Relaxed structures from a DFT study of Al on Si's site next to F on O's site in ZrSiO4 (I41/amd)

They can include metastable forms and reference structures, such as a clean host or a free molecule. Learned potentials proposed many of the starting structures, and made any amorphous part.

A periodic cell (AlFO119Si29Zr30, charge +1, net moment 1 μB), relaxed in HSE06:
180
Lattice="-9.9233 3.3078 -8.9489 3.3078 9.9233 8.9489 9.9233 -3.3078 -8.9489" pbc="T T T"
O -0.014 1.215 -15.981
O 1.199 3.311 -14.5
O 1.205 0.003 -13.836
Zr 3.305 0.005 -13.421
Si -0.012 3.301 -13.422
F -3.29 2.04 -12.95
O 3.304 2.096 -13.012
O -0.03 4.519 -12.352
O -0.023 2.089 -12.345
Zr 0.006 0 -11.924
Si 3.313 3.309 -11.938
Al -3.149 3.433 -11.94
O 2.093 0.002 -11.514
O 4.523 0.005 -11.515
O 2.089 6.614 -11.516
O 2.104 3.31 -10.861
O 4.532 3.309 -10.873
O -4.558 3.324 -10.843
O -2.022 3.308 -10.706
Si 3.308 0.002 -10.441
Zr -6.737 3.311 -10.405
Zr 0.023 3.304 -10.402
Si 3.301 6.619 -10.439
O 6.61 -1.209 -10.034
O 0.011 1.208 -10.013
O 6.619 1.232 -10.04
O 0.018 5.399 -10.019
O 3.306 1.215 -9.366
O -3.359 1.252 -9.404
O -3.354 5.365 -9.4
O 3.305 5.404 -9.366
O 3.295 7.834 -9.363
Si 6.614 0.014 -8.98
Zr 3.322 3.31 -8.959
Zr -3.243 3.307 -8.874
Si -0.002 6.613 -8.95
Zr 3.267 9.92 -8.925
O 5.406 3.358 -8.566
O -7.851 3.311 -8.515
O -5.407 3.309 -8.534
O -1.186 3.296 -8.452
O 1.241 3.295 -8.516
O 1.211 -0.011 -7.863
O 5.4 0.019 -7.901
O 7.828 0.017 -7.901
O -1.223 6.584 -7.881
O 1.208 6.616 -7.869
O 5.399 6.628 -7.881
Zr 3.295 -0.002 -7.461
Si -6.612 3.314 -7.455
Si 6.623 3.37 -7.503
Zr -3.315 6.624 -7.453
Zr 3.308 6.612 -7.457
Si 0.049 3.289 -7.421
O -3.296 2.09 -7.025
O 3.33 2.086 -7.039
O -3.293 4.524 -7.024
O 3.307 4.521 -7.041
O 3.292 8.709 -7.035
O 6.618 2.131 -6.475
O 0.044 2.076 -6.352
O -6.619 4.529 -6.382
O 0.043 4.509 -6.359
O 6.618 4.553 -6.399
O -0.014 8.703 -6.387
O 6.606 -2.081 -6.336
Zr 6.613 0.091 -6.071
Si 3.314 3.305 -5.97
Zr -6.619 6.616 -5.964
Zr 0.004 6.58 -5.981
Zr 6.613 6.635 -5.962
Si 3.299 9.923 -5.959
Si -3.299 3.306 -5.949
O -4.519 6.619 -5.554
O -2.086 6.619 -5.554
O 4.52 6.622 -5.55
O 2.11 0 -5.533
O 4.553 -0.031 -5.54
O 8.678 -0.035 -5.538
O 2.09 6.615 -5.547
O -4.52 3.309 -4.888
O -2.081 3.302 -4.885
O 2.108 3.293 -4.882
O 4.532 3.314 -4.902
O 8.708 3.321 -4.905
O -2.089 9.924 -4.896
O 2.078 9.915 -4.89
Si 3.332 -0.002 -4.469
Zr 0.013 3.289 -4.456
Zr 6.62 3.324 -4.515
Si -3.303 6.616 -4.483
Si 3.307 6.618 -4.475
Zr -0.002 9.8 -4.49
O 6.628 1.25 -4.228
O 0.007 5.378 -4.054
O 6.616 5.408 -4.056
O -6.614 7.831 -4.062
O 0.007 7.794 -4.065
O 6.614 7.838 -4.053
O -0.016 1.202 -4.042
O -3.315 1.212 -3.4
O 3.336 1.205 -3.381
O -3.3 5.402 -3.412
O 3.31 5.401 -3.402
O 9.912 5.396 -3.397
O -3.299 7.835 -3.411
O 3.303 7.832 -3.399
Zr -3.306 3.308 -2.989
Zr 3.315 3.316 -2.989
Zr 9.921 3.303 -2.985
Si 0.008 6.582 -2.979
Si 6.612 6.62 -2.983
Zr -3.319 9.922 -2.986
O -1.212 3.301 -2.557
O 1.222 3.289 -2.557
O 5.402 3.288 -2.579
O 7.827 3.274 -2.572
O -5.403 9.933 -2.561
O -1.21 9.929 -2.592
O 1.204 9.932 -2.579
O 1.174 -0.008 -1.9
O -1.208 6.614 -1.919
O 1.221 6.61 -1.91
O 5.398 6.614 -1.908
O 7.822 6.616 -1.903
Si 0.003 3.301 -1.485
Si 6.611 3.3 -1.502
Zr -3.304 6.63 -1.514
Zr 3.312 6.615 -1.49
Zr 9.903 6.614 -1.486
Si -0.007 9.933 -1.5
O 3.311 2.084 -1.067
O 3.314 4.517 -1.078
O 9.909 4.525 -1.067
O -3.301 8.73 -1.09
O 3.301 8.705 -1.068
O -3.302 11.155 -1.071
O -0.001 2.088 -0.408
O 0.008 4.522 -0.418
O 6.622 4.505 -0.418
O 0.006 8.728 -0.42
O 6.611 8.71 -0.416
Si 3.31 3.308 0.001
Zr 0.007 6.618 -0.007
Zr 6.609 6.617 -0.001
Si -3.306 9.934 -0.001
Si 3.305 9.918 0.008
O 2.094 6.613 0.418
O 4.523 6.612 0.418
O 8.695 6.637 0.434
O 11.118 6.638 0.438
O -2.083 6.668 0.384
O 2.093 3.307 1.073
O 4.524 3.307 1.075
O -2.091 9.933 1.072
O 2.084 9.938 1.075
Zr 0.009 3.305 1.489
Si 3.308 6.613 1.492
Si 9.905 6.644 1.514
Zr -0.006 9.913 1.501
O -0.015 5.397 1.905
O 6.613 5.4 1.909
O 0.01 7.829 1.902
O 6.61 7.832 1.908
O 3.308 5.398 2.564
O 3.308 7.828 2.567
O -3.311 12.025 2.57
Si 0.002 6.614 2.977
Si 6.614 6.618 2.982
Zr 3.308 9.913 2.995
O -1.214 9.922 3.397
O 1.214 9.913 3.405
O 1.214 6.607 4.054
O 5.403 6.623 4.061
Zr 3.302 6.609 4.473
Si -0.004 9.918 4.478
O 3.294 8.699 4.898
O 6.64 8.715 5.569
Si 3.266 9.91 5.971
O 2.064 9.914 7.053

A periodic cell (AlFO119Si29Zr30), relaxed in HSE06:
180
Lattice="-9.9233 3.3078 -8.9489 3.3078 9.9233 8.9489 9.9233 -3.3078 -8.9489" pbc="T T T"
O -0.003 1.216 -15.983
O 1.197 3.313 -14.496
O 1.202 0.001 -13.831
Zr 3.303 0.004 -13.415
Si -0.019 3.305 -13.421
F -3.31 2.05 -12.967
O 3.298 2.097 -13.004
O -0.023 4.526 -12.357
O -0.022 2.088 -12.35
Zr 0.002 0.003 -11.926
Si 3.297 3.312 -11.932
Al -3.311 3.433 -11.883
O 2.092 0 -11.511
O 4.523 0.006 -11.513
O 2.089 6.619 -11.517
O 2.089 3.313 -10.856
O 4.521 3.313 -10.871
O -4.577 3.319 -10.753
O -2.044 3.32 -10.754
Si 3.309 0.003 -10.439
Zr -6.594 3.313 -10.407
Zr -0.028 3.308 -10.41
Si 3.302 6.618 -10.441
O 6.614 -1.207 -10.034
O 0.003 1.205 -10.018
O 6.615 1.231 -10.04
O 0.012 5.407 -10.021
O -3.308 1.202 -9.36
O 3.306 1.218 -9.367
O -3.31 5.414 -9.356
O 3.303 5.404 -9.368
O 3.3 7.831 -9.364
Si 6.615 0.015 -8.976
Zr 3.301 3.312 -8.96
Zr -9.922 3.307 -8.947
Zr -3.311 3.305 -8.945
Si 0.001 6.619 -8.95
O 5.396 3.353 -8.563
O -7.843 3.311 -8.513
O -5.409 3.309 -8.476
O -1.211 3.298 -8.48
O 1.222 3.298 -8.517
O 1.216 -0.007 -7.871
O 5.401 0.019 -7.898
O 7.829 0.02 -7.899
O -1.212 6.609 -7.873
O 1.214 6.615 -7.872
O 5.399 6.619 -7.876
Zr 3.3 -0.001 -7.459
Si 6.615 3.365 -7.501
Zr -3.312 6.612 -7.462
Zr 3.31 6.615 -7.457
Si -6.634 3.312 -7.434
Si 0.014 3.293 -7.439
O -3.309 2.085 -7.029
O 3.323 2.089 -7.04
O -3.307 4.529 -7.029
O 3.301 4.523 -7.043
O 3.302 8.707 -7.035
O 6.616 2.126 -6.471
O 0.021 2.08 -6.364
O -6.641 4.529 -6.363
O 0.02 4.511 -6.37
O 6.615 4.546 -6.396
O -0.001 8.708 -6.386
O 6.615 -2.081 -6.341
Zr 6.614 0.087 -6.048
Si -3.308 3.307 -5.966
Si 3.309 3.308 -5.97
Zr -6.622 6.618 -5.96
Zr 0.002 6.585 -5.982
Zr 6.616 6.626 -5.956
Si 3.301 9.923 -5.963
O -4.525 6.623 -5.551
O -2.088 6.62 -5.552
O 2.106 0.002 -5.546
O 4.545 -0.03 -5.547
O 8.683 -0.032 -5.547
O 2.089 6.614 -5.546
O 4.521 6.617 -5.547
O -4.525 3.309 -4.891
O -2.091 3.304 -4.892
O 2.099 3.301 -4.889
O 4.527 3.319 -4.903
O 8.707 3.319 -4.905
O -2.085 9.919 -4.898
O 2.079 9.918 -4.895
Si 3.323 -0.002 -4.472
Zr 0.006 3.29 -4.466
Zr 6.616 3.303 -4.507
Si -3.307 6.62 -4.483
Si 3.307 6.614 -4.473
Zr -0.002 9.813 -4.488
O 6.614 1.238 -4.222
O 0.004 5.381 -4.06
O 6.617 5.404 -4.053
O -6.624 7.833 -4.06
O 0.004 7.798 -4.065
O -0.001 1.205 -4.048
O 6.619 7.835 -4.047
O -3.308 1.213 -3.4
O 3.327 1.218 -3.406
O -3.307 5.405 -3.413
O 3.311 5.399 -3.4
O 9.92 5.398 -3.397
O -3.302 7.837 -3.409
O 3.302 7.831 -3.4
Zr -3.307 3.31 -2.995
Zr 3.313 3.302 -2.984
Zr 9.919 3.302 -2.986
Si 0.005 6.583 -2.981
Si 6.619 6.616 -2.979
Zr -3.315 9.935 -2.98
O -1.215 3.303 -2.563
O 1.217 3.302 -2.564
O 5.404 3.287 -2.572
O 7.828 3.286 -2.572
O -5.405 9.924 -2.565
O -1.207 9.927 -2.585
O 1.204 9.926 -2.584
O 1.212 -0.004 -1.902
O -1.213 6.606 -1.922
O 1.219 6.605 -1.914
O 5.402 6.619 -1.907
O 7.833 6.618 -1.902
Si 0.002 3.305 -1.49
Si 6.616 3.309 -1.494
Zr -3.312 6.631 -1.514
Zr 3.314 6.613 -1.492
Zr 9.923 6.618 -1.487
Si -0.001 9.924 -1.495
O 3.294 2.101 -1.067
O 3.313 4.527 -1.072
O 9.917 4.53 -1.067
O -3.303 8.721 -1.084
O 3.302 8.704 -1.072
O -3.314 11.14 -1.071
O -0.001 2.094 -0.412
O 0.004 4.523 -0.421
O 6.618 4.53 -0.427
O 0.003 8.701 -0.432
O 6.616 8.712 -0.416
Si 3.305 3.314 0.003
Zr 0.003 6.616 -0.005
Zr 6.618 6.617 0.002
Si -3.308 9.928 0.002
Si 3.307 9.917 0.005
O 2.094 6.613 0.418
O 4.525 6.617 0.419
O 8.709 6.639 0.432
O 11.136 6.638 0.431
O -2.09 6.66 0.386
O 2.089 3.316 1.078
O 4.517 3.31 1.079
O -2.094 9.928 1.076
O 2.095 9.919 1.081
Zr 0.005 3.304 1.491
Si 3.309 6.615 1.491
Si 9.923 6.644 1.508
Zr 0 9.925 1.491
O -0.014 5.398 1.906
O 6.617 5.401 1.907
O 0.006 7.829 1.9
O 6.614 7.832 1.91
O 3.307 5.401 2.565
O 3.311 7.828 2.567
O -3.332 12.02 2.588
Si 0.001 6.617 2.977
Si 6.617 6.615 2.982
Zr 3.31 9.916 2.993
O -1.214 9.922 3.402
O 1.217 9.917 3.406
O 1.214 6.613 4.052
O 5.404 6.617 4.058
Zr 3.305 6.615 4.473
Si 0 9.92 4.477
O 3.31 8.704 4.896
O 6.634 8.705 5.546
Si 3.309 9.915 5.976
O 2.088 9.918 7.044

A periodic cell (AlFO119Si29Zr30, charge -1, net moment 1 μB), relaxed in HSE06:
180
Lattice="-9.9233 3.3078 -8.9489 3.3078 9.9233 8.9489 9.9233 -3.3078 -8.9489" pbc="T T T"
O 0 1.203 -16.013
Si -0.001 0.002 -14.921
O 1.265 3.329 -14.604
O 1.227 0.011 -13.872
Al -0.002 3.459 -13.473
Zr 3.293 0.001 -13.408
O -3.305 2.098 -13.009
O 3.3 2.098 -13.011
F -0.006 2.13 -12.36
O -0.001 4.577 -12.19
Si -3.296 3.307 -11.933
Si 3.292 3.306 -11.934
O 2.165 -0.018 -11.531
O 4.568 0.002 -11.504
O 2.088 6.63 -11.5
O -4.514 3.309 -10.86
O -2.079 3.284 -10.855
O 2.074 3.282 -10.856
O 4.508 3.312 -10.859
Si 3.34 -0.005 -10.444
Zr -6.614 3.3 -10.446
Zr -0.002 3.377 -10.367
Si 3.305 6.615 -10.433
O 6.609 -1.213 -10.039
O 6.609 1.224 -10.037
O -0.001 1.259 -10.008
O -0.002 5.43 -9.934
O -3.33 1.213 -9.359
O 3.323 1.212 -9.366
O -3.297 5.396 -9.365
O 3.294 5.397 -9.363
O 3.313 7.829 -9.361
Si 0 0.03 -8.954
Si 6.606 0.005 -8.971
Zr -9.923 3.308 -8.947
Zr -3.316 3.303 -8.946
Zr 3.311 3.299 -8.948
Si -0.003 6.666 -8.905
O -7.826 3.306 -8.537
O -5.399 3.3 -8.535
O -1.219 3.337 -8.504
O 1.216 3.337 -8.505
O 5.397 3.311 -8.533
O 1.215 0.022 -7.871
O 5.397 0.006 -7.892
O 7.829 0 -7.927
O 5.396 6.613 -7.873
O -1.221 6.655 -7.843
O 1.217 6.658 -7.846
Zr 3.31 -0.004 -7.459
Si -6.615 3.303 -7.458
Si 6.614 3.312 -7.46
Si -0.001 3.325 -7.433
Zr -3.314 6.62 -7.446
Zr 3.309 6.615 -7.448
O -3.308 2.097 -7.039
O 3.305 2.089 -7.047
O -3.315 4.526 -7.039
O 3.313 4.515 -7.037
O 3.311 8.701 -7.04
O 6.601 -2.087 -6.392
O -0.002 2.103 -6.374
O 6.606 2.099 -6.39
O -6.602 4.52 -6.395
O 0.001 4.539 -6.365
O 6.62 4.525 -6.385
O -0.003 8.714 -6.378
Zr 0 0.001 -5.972
Zr 6.639 -0.001 -5.997
Si -3.311 3.312 -5.965
Si 3.31 3.298 -5.967
Zr -6.642 6.612 -5.997
Zr 6.617 6.617 -5.965
Zr 0 6.633 -5.942
O 8.656 0.019 -5.654
O 4.518 -0.001 -5.555
O -4.525 6.625 -5.551
O 4.524 6.587 -5.552
O 2.087 -0.007 -5.547
O -2.095 6.615 -5.536
O 2.097 6.588 -5.544
O -4.523 3.307 -4.893
O -2.089 3.315 -4.899
O 2.092 3.288 -4.899
O 4.528 3.286 -4.898
O 8.71 3.293 -4.887
O -2.097 9.921 -4.888
O 2.079 9.934 -4.922
Si 3.309 -0.01 -4.482
Zr 0.004 3.309 -4.465
Zr 6.62 3.301 -4.474
Si -3.318 6.619 -4.475
Si 3.313 6.56 -4.472
Zr 0.01 9.932 -4.456
O -0.001 1.213 -4.056
O 6.618 5.392 -4.054
O -0.008 7.825 -4.055
O 6.626 7.818 -4.065
O 6.638 1.221 -4.048
O 0.002 5.398 -4.041
O -6.64 7.838 -4.046
O -3.299 1.219 -3.41
O 3.308 1.201 -3.405
O 3.312 5.333 -3.419
O -3.313 5.406 -3.403
O 9.924 5.407 -3.402
O 3.314 7.73 -3.377
O -3.322 7.831 -3.397
Zr -3.304 3.312 -2.995
Zr 3.315 3.288 -2.986
Si -0.002 6.617 -2.974
Si 6.619 6.611 -2.984
Zr 3.305 9.85 -2.973
Zr -3.32 9.921 -2.985
Zr 9.923 3.308 -2.944
O -1.21 3.31 -2.568
O 1.22 3.299 -2.565
O 5.409 3.296 -2.566
O 7.835 3.321 -2.551
O -5.409 9.919 -2.562
O 1.137 9.913 -2.578
O -1.27 9.924 -2.544
O 1.217 -0.006 -1.914
O -1.222 6.623 -1.908
O 1.209 6.61 -1.898
O 5.411 6.602 -1.904
O 7.836 6.617 -1.912
Si 0.004 3.307 -1.492
Si 6.617 3.307 -1.486
Zr -3.314 6.618 -1.495
Zr 3.311 6.618 -1.5
Zr 9.924 6.628 -1.496
Si -0.038 9.92 -1.49
O 3.331 2.082 -1.087
O 3.329 4.519 -1.09
O 9.921 4.546 -1.056
O -3.325 8.706 -1.067
O -3.322 11.139 -1.069
O 3.308 8.699 -1.028
O 0.001 2.084 -0.433
O -0.001 4.527 -0.427
O 6.615 4.521 -0.412
O -0.022 8.71 -0.404
O 6.636 8.707 -0.411
Si 3.324 3.305 -0.021
Zr 0.001 6.614 0.005
Zr 6.616 6.616 0.001
Si -3.314 9.923 0.002
O -2.097 6.62 0.415
O 2.092 6.608 0.42
O 4.528 6.614 0.419
O 8.707 6.617 0.418
O 11.136 6.617 0.418
O 2.099 3.303 1.02
O 4.532 3.307 1.059
O -2.098 9.923 1.073
O 2.092 9.948 1.076
Zr 0 3.303 1.488
Si 3.31 6.619 1.487
Si 9.921 6.619 1.495
Zr 0 9.925 1.49
O -0.003 5.416 1.9
O 6.615 5.402 1.912
O 0.003 7.84 1.921
O 6.61 7.83 1.912
O 3.319 5.408 2.563
O 3.301 7.836 2.56
O -3.308 12.008 2.558
Si 0 6.62 2.987
Si 6.615 6.616 2.987
O -1.212 9.923 3.398
O 1.218 9.925 3.4
O 1.213 6.599 4.062
O 5.394 6.617 4.054
Zr 3.301 6.61 4.474
Si 0.003 9.924 4.472
O 3.305 8.705 4.891
O 6.613 8.703 5.546
Si 3.308 9.919 5.964
O 2.094 9.92 7.038

A periodic cell (AlFO119Si29Zr30, charge +1, net moment 1 μB), relaxed in DD-r2SCAN (25.7% exact exchange):
180
Lattice="-9.8774 3.2925 -8.9279 3.2925 9.8774 8.9279 9.8774 -3.2925 -8.9279" pbc="T T T"
O -0.013 1.211 -15.939
O 1.196 3.296 -14.461
O 1.202 0.003 -13.809
Zr 3.29 0.006 -13.391
Si -0.01 3.286 -13.391
O 3.29 2.085 -12.978
F -3.271 2.03 -12.924
O -0.02 2.079 -12.321
O -0.03 4.499 -12.329
Zr 0.006 0 -11.896
Si 3.299 3.293 -11.91
Al -3.118 3.414 -11.92
O 2.082 0.002 -11.483
O 4.503 0.006 -11.483
O 2.078 6.584 -11.484
O 4.514 3.294 -10.854
O -4.539 3.304 -10.838
O 2.095 3.295 -10.841
O -2.011 3.288 -10.683
Si 3.293 0.002 -10.417
Zr -6.714 3.296 -10.384
Zr 0.026 3.289 -10.377
Si 3.285 6.588 -10.415
O 6.579 -1.204 -10.005
O 0.013 1.204 -9.985
O 6.588 1.228 -10.009
O 0.019 5.373 -9.99
O -3.344 1.248 -9.383
O -3.339 5.339 -9.382
O 3.291 1.211 -9.349
O 3.29 5.378 -9.35
O 3.28 7.8 -9.347
Si 6.584 0.014 -8.958
Zr 3.309 3.295 -8.938
Si -0.002 6.583 -8.929
Zr 3.25 9.875 -8.903
Zr -3.225 3.291 -8.85
O -7.815 3.296 -8.492
O -5.378 3.295 -8.515
O 1.239 3.28 -8.491
O 5.381 3.344 -8.541
O -1.179 3.282 -8.426
O 1.206 -0.012 -7.851
O 5.374 0.018 -7.887
O 7.794 0.016 -7.886
O -1.217 6.555 -7.867
O 1.205 6.587 -7.856
O 5.374 6.599 -7.869
Si 6.593 3.355 -7.485
Zr 3.28 -0.003 -7.443
Si -6.578 3.299 -7.441
Si 0.051 3.275 -7.403
Zr -3.299 6.593 -7.437
Zr 3.293 6.582 -7.44
O -3.28 2.08 -7.002
O 3.316 2.076 -7.017
O -3.277 4.504 -7.002
O 3.293 4.502 -7.019
O 3.277 8.668 -7.013
O 6.588 2.12 -6.464
O -6.586 4.509 -6.375
O 6.588 4.534 -6.389
O -0.014 8.664 -6.376
O 6.575 -2.069 -6.326
O 0.046 2.066 -6.343
O 0.045 4.489 -6.349
Zr 6.582 0.088 -6.054
Si 3.3 3.29 -5.956
Zr -6.587 6.586 -5.951
Zr 0.005 6.552 -5.967
Si -3.283 3.292 -5.933
Zr 6.583 6.605 -5.95
Si 3.284 9.877 -5.945
O 2.098 0.001 -5.517
O 4.532 -0.033 -5.519
O 8.637 -0.037 -5.517
O -4.499 6.589 -5.536
O -2.074 6.589 -5.536
O 2.079 6.586 -5.528
O 4.501 6.592 -5.533
O -4.499 3.295 -4.882
O -2.069 3.287 -4.878
O 2.097 3.278 -4.877
O 4.512 3.299 -4.896
O 8.667 3.307 -4.899
O -2.078 9.881 -4.89
O 2.068 9.872 -4.883
Si 3.314 -0.002 -4.458
Zr 6.589 3.31 -4.504
Si -3.287 6.586 -4.473
Si 3.292 6.588 -4.465
Zr -0.002 9.759 -4.479
Zr 0.013 3.274 -4.446
O 6.599 1.245 -4.214
O -0.018 1.198 -4.028
O 0.008 5.353 -4.04
O 6.585 5.382 -4.041
O -6.583 7.796 -4.048
O 0.006 7.761 -4.049
O 6.584 7.803 -4.039
O -3.3 1.208 -3.398
O 3.315 1.201 -3.378
O -3.284 5.377 -3.409
O 3.296 5.376 -3.4
O 9.866 5.37 -3.394
O -3.283 7.8 -3.409
O 3.288 7.798 -3.397
Zr -3.291 3.293 -2.981
Zr 3.299 3.3 -2.982
Zr 9.875 3.288 -2.978
Si 0.008 6.552 -2.973
Si 6.58 6.59 -2.977
Zr -3.305 9.877 -2.98
O 5.376 3.269 -2.568
O 7.793 3.258 -2.56
O -5.378 9.888 -2.55
O -1.204 9.893 -2.582
O 1.2 9.892 -2.568
O -1.207 3.287 -2.546
O 1.217 3.274 -2.546
O 1.164 -0.007 -1.9
O -1.203 6.584 -1.919
O 1.216 6.579 -1.911
O 5.371 6.585 -1.909
O 7.786 6.586 -1.904
Si 0.003 3.286 -1.482
Si 6.581 3.284 -1.497
Zr -3.287 6.6 -1.511
Zr 3.296 6.584 -1.487
Zr 9.855 6.585 -1.483
Si -0.006 9.891 -1.496
O 3.298 2.072 -1.06
O 3.299 4.496 -1.071
O 9.862 4.506 -1.059
O -3.284 8.69 -1.083
O 3.284 8.664 -1.062
O -3.285 11.106 -1.064
O -0.001 2.077 -0.413
O 0.008 4.502 -0.423
O 6.591 4.485 -0.423
O 0.006 8.687 -0.427
O 6.581 8.669 -0.421
Si 3.296 3.292 0
Zr 0.007 6.588 -0.007
Zr 6.578 6.586 -0.002
Si -3.289 9.889 -0.002
Si 3.29 9.872 0.007
O -2.071 6.638 0.389
O 2.083 6.582 0.422
O 4.503 6.581 0.422
O 8.653 6.607 0.438
O 11.067 6.608 0.442
O 2.082 3.291 1.064
O 4.504 3.293 1.067
O -2.08 9.887 1.063
O 2.074 9.893 1.068
Zr 0.009 3.29 1.485
Si 3.292 6.583 1.488
Si 9.858 6.613 1.51
Zr -0.006 9.869 1.496
O -0.016 5.371 1.906
O 6.583 5.374 1.91
O 0.01 7.794 1.901
O 6.578 7.797 1.909
O 3.293 5.372 2.553
O 3.292 7.793 2.555
O -3.292 11.969 2.556
Si 0.002 6.584 2.97
Si 6.583 6.588 2.974
Zr 3.293 9.867 2.987
O -1.21 9.876 3.394
O 1.209 9.868 3.402
O 1.209 6.576 4.039
O 5.377 6.591 4.046
Zr 3.287 6.579 4.462
Si -0.004 9.873 4.467
O 3.278 8.658 4.892
O 6.602 8.674 5.551
Si 3.247 9.865 5.956
O 2.05 9.868 7.031

A periodic cell (AlFO119Si29Zr30), relaxed in DD-r2SCAN (25.7% exact exchange):
180
Lattice="-9.8774 3.2925 -8.9279 3.2925 9.8774 8.9279 9.8774 -3.2925 -8.9279" pbc="T T T"
O -0.002 1.21 -15.941
O 1.193 3.297 -14.457
O 1.198 0 -13.803
Zr 3.288 0.003 -13.383
Si -0.017 3.288 -13.389
O 3.283 2.085 -12.968
F -3.295 2.04 -12.94
O -0.018 2.077 -12.325
O -0.021 4.505 -12.333
Zr 0.003 0.003 -11.898
Si 3.282 3.296 -11.904
Al -3.295 3.412 -11.858
O 2.082 -0.002 -11.478
O 4.503 0.005 -11.48
O 2.078 6.588 -11.484
O 4.502 3.297 -10.851
O 2.079 3.297 -10.836
O -4.557 3.298 -10.735
O -2.033 3.299 -10.736
Si 3.294 0.002 -10.414
Zr -6.566 3.297 -10.384
Zr -0.025 3.291 -10.386
Si 3.286 6.587 -10.416
O 6.584 -1.203 -10.005
O 0.004 1.2 -9.989
O 6.585 1.225 -10.009
O 0.012 5.38 -9.992
O 3.287 5.377 -9.351
O -3.293 1.196 -9.341
O 3.291 1.212 -9.349
O -3.294 5.387 -9.339
O 3.285 7.795 -9.347
Si 6.584 0.013 -8.954
Zr -3.295 3.288 -8.926
Zr 3.286 3.296 -8.938
Si 0.001 6.588 -8.928
Zr 3.293 9.875 -8.926
O -7.807 3.294 -8.488
O -5.382 3.294 -8.452
O -1.207 3.283 -8.456
O 1.218 3.282 -8.492
O 5.371 3.337 -8.537
O 1.212 -0.009 -7.858
O 5.374 0.016 -7.884
O 7.794 0.017 -7.884
O -1.207 6.578 -7.859
O 1.209 6.584 -7.858
O 5.372 6.586 -7.862
Si 6.584 3.347 -7.482
Zr 3.285 -0.002 -7.441
Si -6.603 3.296 -7.417
Si 0.013 3.277 -7.422
Zr -3.297 6.58 -7.444
Zr 3.295 6.584 -7.439
O -3.293 2.074 -7.007
O 3.308 2.078 -7.017
O -3.292 4.508 -7.007
O 3.286 4.502 -7.021
O 3.286 8.665 -7.013
O 6.585 2.113 -6.459
O 0.02 2.069 -6.355
O -6.609 4.508 -6.354
O 0.019 4.491 -6.361
O 6.584 4.525 -6.386
O -0.001 8.666 -6.375
O 6.584 -2.071 -6.331
Zr 6.584 0.083 -6.03
Si -3.293 3.291 -5.952
Si 3.293 3.292 -5.955
Zr 0.001 6.555 -5.968
Zr -6.591 6.587 -5.946
Zr 6.586 6.595 -5.943
Si 3.287 9.876 -5.949
O 2.095 0.001 -5.528
O 4.524 -0.034 -5.527
O 8.642 -0.035 -5.527
O -4.505 6.591 -5.532
O -2.077 6.589 -5.533
O 2.078 6.583 -5.527
O 4.501 6.586 -5.529
O -4.505 3.293 -4.885
O -2.08 3.288 -4.885
O 2.087 3.285 -4.883
O 4.507 3.303 -4.896
O 8.666 3.304 -4.898
O -2.074 9.874 -4.891
O 2.068 9.873 -4.888
Si 3.306 -0.003 -4.461
Zr 0.005 3.274 -4.456
Zr 6.585 3.287 -4.495
Si -3.292 6.589 -4.472
Si 3.291 6.583 -4.462
Zr -0.002 9.77 -4.477
O 6.584 1.231 -4.206
O -0.002 1.2 -4.033
O 0.003 5.355 -4.045
O 6.587 5.377 -4.038
O -6.593 7.797 -4.045
O 0.004 7.764 -4.049
O 6.588 7.799 -4.032
O -3.293 1.208 -3.398
O 3.311 1.212 -3.403
O -3.292 5.378 -3.409
O 3.295 5.372 -3.397
O 9.874 5.372 -3.394
O -3.286 7.801 -3.406
O 3.286 7.795 -3.398
Zr -3.292 3.294 -2.988
Zr 3.298 3.286 -2.977
Zr 9.873 3.287 -2.978
Si 0.004 6.552 -2.974
Si 6.588 6.584 -2.972
Zr -3.3 9.888 -2.973
O -1.21 3.287 -2.551
O 1.212 3.287 -2.553
O 5.378 3.271 -2.56
O 7.793 3.27 -2.561
O -5.379 9.876 -2.554
O -1.202 9.885 -2.574
O 1.2 9.884 -2.573
O 1.207 -0.005 -1.903
O -1.209 6.574 -1.922
O 1.214 6.573 -1.914
O 5.376 6.588 -1.908
O 7.797 6.586 -1.903
Si 0.001 3.289 -1.487
Si 6.585 3.293 -1.491
Zr -3.296 6.599 -1.51
Zr 3.298 6.582 -1.488
Zr 9.877 6.587 -1.483
Si -0.001 9.879 -1.491
O 3.279 2.089 -1.06
O 3.298 4.506 -1.064
O 9.871 4.51 -1.059
O -3.287 8.678 -1.076
O 3.286 8.662 -1.064
O -3.3 11.089 -1.063
O -0.001 2.082 -0.417
O 0.003 4.503 -0.425
O 6.587 4.509 -0.431
O 0.003 8.659 -0.438
O 6.586 8.669 -0.42
Si 3.29 3.297 0.003
Zr 0.003 6.585 -0.005
Zr 6.587 6.586 0.002
Si -3.293 9.881 0.002
Si 3.291 9.87 0.005
O -2.079 6.628 0.391
O 2.083 6.582 0.422
O 4.505 6.586 0.423
O 8.668 6.607 0.437
O 11.086 6.606 0.436
O 2.078 3.3 1.07
O 4.498 3.294 1.071
O -2.083 9.881 1.068
O 2.084 9.872 1.074
Zr 0.005 3.287 1.487
Si 3.294 6.584 1.488
Si 9.877 6.612 1.505
Zr 0 9.879 1.488
O -0.015 5.371 1.907
O 6.587 5.374 1.909
O 0.006 7.793 1.901
O 6.582 7.795 1.911
O 3.292 5.374 2.554
O 3.295 7.792 2.556
O -3.316 11.963 2.576
Si 0.001 6.586 2.97
Si 6.586 6.583 2.975
Zr 3.294 9.869 2.986
O -1.209 9.875 3.399
O 1.213 9.87 3.403
O 1.21 6.582 4.037
O 5.378 6.585 4.044
Zr 3.29 6.583 4.463
Si 0 9.873 4.466
O 3.295 8.661 4.889
O 6.599 8.663 5.529
Si 3.293 9.868 5.961
O 2.077 9.871 7.023
